| Crystal | Symmetry | System | Theory | Result |
|---|---|---|---|---|
| (110) PdPt2 surface | I4/mmm, #139 | 9.8 Å thick layer | MS-B86bl | density of states within about 0.2 eV of the Fermi level 1.720 states/eV per atom |
| (001) Ge4Ir surface | Ccce, #68 | 5.7 Å thick layer | optB88-vdW | density of states within about 0.2 eV of the Fermi level 0.489 states/eV per atom |
| AlCuV | - | thin (001)-oriented layer, ~8 Å thick, outermost Cu replaced by Au | OFR2 | density of states within about 0.2 eV of the Fermi level 0.694 states/eV per atom |
| MgRuGa2 | P21/c | (010) surface, 3.7 Å film | BEEF-vdW | density of states within about 0.2 eV of the Fermi level 0.643 states/eV per atom |
| La2Cu6P3 | P-62m | (10-10) surface, 18.5 Å film | DFT-HSE06 | density of states within about 0.2 eV of the Fermi level 0.319 states/eV per atom |
| Zr3AlN | Cmcm | - | BEEF-vdW | density of states within about 0.2 eV of the Fermi level 0.613 states/eV per atom |
| (100) C4NiSc3 surface | Immm, #71 | 8.5 Å thick layer | r²SCAN+rVV10 | density of states within about 0.2 eV of the Fermi level 0.413 states/eV per atom |
| S6SnTaV | Cm, #8 | - | OFR2 | density of states within about 0.2 eV of the Fermi level 0.237 states/eV per atom; spin polarisation near the Fermi level 73.65 %; largest spin moment on one atom 1.551 μB |